DFT results

HSE06 + spin-orbit coupling run on Ni1 Si1 Te1 (Pca21, #29), p-type transport finished: thermopower S with 1e+18 carriers/cm³ at 300 K = 36 uV/K, thermopower S with 1e+19 carriers/cm³ at 300 K = 36 uV/K, thermopower S with 1e+20 carriers/cm³ at 300 K = 40 uV/K, thermopower S with 1e+21 carriers/cm³ at 300 K = 43 uV/K
r2SCAN + spin-orbit coupling run on B3 O9 Sc1 Sr3 (R-3, #148), p-type transport (remark: The holes are so heavy that they may hop rather than move in bands, which the calculation assumes) finished: thermopower S with 1e+18 carriers/cm³ at 300 K = 774 uV/K, thermopower S with 1e+19 carriers/cm³ at 300 K = 575 uV/K, thermopower S with 1e+20 carriers/cm³ at 300 K = 376 uV/K, thermopower S with 1e+21 carriers/cm³ at 300 K = 174 uV/K
HSE06 run on TmAgSi (P-62m), holes finished: thermopower S with 1e+18 carriers/cm³ at 300 K = -15 uV/K, thermopower S with 1e+19 carriers/cm³ at 300 K = -15 uV/K, thermopower S with 1e+20 carriers/cm³ at 300 K = -13 uV/K, thermopower S with 1e+21 carriers/cm³ at 300 K = 36 uV/K
r2SCAN + spin-orbit coupling run on SrCaB5O9Cl·H2O (P1, #1), mobile electrons finished: thermopower S with 1e+18 carriers/cm³ at 300 K = -416 uV/K, thermopower S with 1e+19 carriers/cm³ at 300 K = -225 uV/K, thermopower S with 1e+20 carriers/cm³ at 300 K = -75 uV/K